DFT results

r2SCAN meta-GGA predicts that LaOsSi (P4/nmm) has a mean interband ε″ (800–2500 nm) of 17.

r2SCAN meta-GGA predicts that Y5Zn4In (P4/mmm) has a reflectance at a wavelength of 450 nm of 52 %, a reflectance at a wavelength of 550 nm of 52 %, a reflectance at a wavelength of 633 nm of 52 % and a reflectance at a wavelength of 650 nm of 53 %.

r²SCAN shifted to the HSE06 gap gives Ra2BiCmO6 (C2/m) a refractive index (589 nm, nearly ⊥ bc plane) of 2.42, a refractive index at 589 nm in a direction 14° from the b axis of 2.42 and an index of refraction at 589 nm for light polarized 14° from the c-axis of 2.43.

r²SCAN+rVV10 gives BaFeP (P4/nmm) a minimum iron–phosphorus bond distance d_min of 2.32 Å and a minimum barium–phosphorus bond distance d_min of 3.23 Å.

r2SCAN meta-GGA predicts that Y2GeS5 (P2_1/c) has a cell volume per atom of 22 Å3/atom.

r²SCAN shifted to the HSE06 gap gives Cu3MgScSe4 (P-43m) a direct absorption coefficient at 589 nm of 0.00 per μm and an ideal solar cell efficiency for a 0.5 μm thick absorber with direct absorption only of 13.5 %.

r2SCAN meta-GGA predicts that Mg6RhIn (R-3m) has a plasma frequency of 5.32 eV, an RMS Fermi velocity of 7.54 ×10⁵ m/s, a product of resistivity and mean free path of 13.9 ×10⁻¹⁶ Ω m², a smallest principal plasma frequency of 4.85 eV, a largest intraband plasma frequency of 5.54 eV and a resistivity–mean free path product along the best axis of 12.8 ×10⁻¹⁶ Ω m².

r2SCAN meta-GGA predicts that Sr2Cu4SnAs3 (P-4m2) has a calculated E_gap of 0.0 eV.

r²SCAN+rVV10 gives Y2ScIn3Te6 (C2/m) a plasma frequency of 0.56 eV, an RMS Fermi velocity of 2.90 ×10⁵ m/s, a product of resistivity and mean free path of 626 ×10⁻¹⁶ Ω m², a smallest principal plasma frequency of 0.53 eV, a largest intraband plasma frequency of 0.58 eV and a resistivity–mean free path product along the best axis of 501 ×10⁻¹⁶ Ω m².

r²SCAN+rVV10 predicts that RbBi2Br7 (P-1) has a calculated direct band gap of 3.23 eV and a calculated energy gap including spin-orbit interaction of 2.41 eV.

r²SCAN+U gives V3O4F2 (P1) an n-type DOS effective mass of 4.5 m0, an effective density of states for electrons at T = 300 K of 2.4e+20 cm⁻³, an energy of the next same-spin conduction band above the lowest conduction band of 0.06 eV, a separation between E_c↑ and E_c↓ of 1.35 eV, a m_h* of 3.5 m0 and a m_h* (DOS) of 4.2 m0.

r2SCAN meta-GGA gives Li2Cr2O7·2H2O (Cc) an effective mass of electrons at an angle of 5° to [101] of 8.1 m0.

r2SCAN meta-GGA predicts that TiV2Fe3 (P4/mmm) has a plasma frequency of 4.65 eV, an RMS Fermi velocity of 3.82 ×10⁵ m/s, a product of resistivity and mean free path of 9.37 ×10⁻¹⁶ Ω m², a smallest principal plasma frequency of 4.63 eV, a largest intraband plasma frequency of 4.69 eV and a resistivity–mean free path product along the best axis of 9.24 ×10⁻¹⁶ Ω m².

r²SCAN+U shifted to the HSE06 gap gives Ga2UBr6 (P2_1/c) a calculated absorption onset energy minus bandgap of 0.41 eV, a direct absorption onset at α = 10 μm⁻¹ of 4.10 eV, a direct absorption coefficient at 589 nm of 0.00 per μm and an ideal solar cell efficiency for a 0.5 μm thick absorber with direct absorption only of 5.7 %.

r²SCAN+rVV10 gives C22H14Cl2O (Pc) a carbon 2p occupation number per atom of 2.7, a barycentre of the filled part of the C 2p band referenced to the valence band edge E_v of -5.19 eV, a hydrogen 1s occupation number per atom of 0.7, a barycentre of the filled part of the H 1s band referenced to the valence band edge E_v of -6.27 eV, an oxygen 2p occupation number per atom of 4.3 and a barycentre of the filled part of the O 2p band referenced to the valence band edge E_v of -4.41 eV.

r²SCAN+rVV10 gives Na2ScNpTe4 (P2/m) a hole effective mass at 11° from the a axis of 0.66 m0, a hole effective mass at 11° from the c* axis of 2.0 m0 and a m_h* along b of 2.1 m0.

r2SCAN meta-GGA gives Li2La3AmSb2O12 (P1) an americium 5f occupation number per atom of 6.2, a barycentre of the filled part of the Am 5f band referenced to the valence band edge E_v of -0.53 eV, an antimony 5s occupation number per atom of 0.7, a barycentre of the filled part of the Sb 5s band referenced to the valence band edge E_v of -8.77 eV, an antimony 5p occupation number per atom of 1.0 and a barycentre of the filled part of the Sb 5p band referenced to the valence band edge E_v of -5.64 eV.

r2SCAN meta-GGA gives Pd7GaAs2Te2 (I4/mmm) a σ_abs/V for a small spherical nanoparticle in water at λ = 400–700 nm of 18 μm²/μm³ and a σ_abs/V for a small spherical nanoparticle in water at λ = 700–1350 nm of 3.2 μm²/μm³.

r²SCAN+rVV10 gives ordered Ba0.2Ca0.8Se (C2/m) a barium 5p occupation number per atom of 6.0, a barycentre of the filled part of the Ba 5p band referenced to the valence band edge E_v of -11.87 eV, a selenium 4p occupation number per atom of 5.4 and a barycentre of the filled part of the Se 4p band referenced to the valence band edge E_v of -1.38 eV.

r2SCAN meta-GGA gives SrTiV2O8 (C2/m) an electron effective mass m_e* along the b direction of 0.73 m0, a m_e* (⊥ bc) of 1.2 m0 and an electron effective mass m_e* along the c direction of 7.7 m0.

r2SCAN meta-GGA predicts that Sc8As4S3 (C2/m) has an E_form of -1.7 eV atom⁻¹.

r2SCAN meta-GGA predicts that BaMgIrIn2 (P4/mmm) has a plasma frequency of 2.57 eV, an RMS Fermi velocity of 3.99 ×10⁵ m/s, a product of resistivity and mean free path of 32.8 ×10⁻¹⁶ Ω m², a smallest principal plasma frequency of 2.45 eV, a largest intraband plasma frequency of 2.78 eV and a resistivity–mean free path product along the best axis of 29.3 ×10⁻¹⁶ Ω m².

r²SCAN+U predicts that RbPu3O9 (P-1) has a 6d-projected local density of states at the Fermi level per eV per plutonium atom of 0.004, a 5f-projected local density of states at the Fermi level per eV per plutonium atom of 0.18 and a 2p-projected local density of states at the Fermi level per eV per oxygen atom of 0.027.

r²SCAN+U gives Tl2Pu2Cl7 (Cmmm) a net magnetic moment μ of 1.0 μ_B/atom.

r²SCAN+rVV10 predicts that Sb4As2Se3 (C2/m) has an avg. Bader charge (Sb) of 0.73 e, an avg. Bader charge (As) of -0.44 e and an avg. Bader charge (Se) of -0.68 e.

r2SCAN meta-GGA gives MnCoPdAl (F-43m) an aluminum 3p occupation number per atom of 2.6 and an occupied Al 3p band centre relative to E_F of -3.53 eV.

r²SCAN+rVV10 gives FeMo2Te4 (P1) an iron 3d occupation number per atom of 6.8, an occupied Fe 3d band centre relative to E_F of -2.75 eV, a molybdenum 4d occupation number per atom of 5.3, an occupied Mo 4d band centre relative to E_F of -2.59 eV, a tellurium 5s occupation number per atom of 1.8 and an occupied Te 5s band centre relative to E_F of -11.53 eV.

r2SCAN meta-GGA gives Rh5CuZn4 (P4/mmm) an average QTAIM atomic volume of Rh of 16.0 Å3, an average QTAIM atomic volume of Cu of 10.5 Å3 and an average QTAIM atomic volume of Zn of 10.4 Å3.

r2SCAN meta-GGA predicts that Ti2In2C (R-3m) has an E_form of -0.6 eV atom⁻¹.

r²SCAN+U+rVV10 gives NiTeO4 (Imma) a calculated direct band gap of 1.69 eV and a calculated energy gap including spin-orbit interaction of 1.45 eV.

r2SCAN meta-GGA gives ZrCu3Zn9 (C2/m) an elastic stiffness constant C46 of 0.3 GPa.

r2SCAN meta-GGA gives Ca2PdH6 (I4/mmm) an ε_2^inter(3 eV) of 2.4 and an ε_2^inter(5 eV) of 2.3.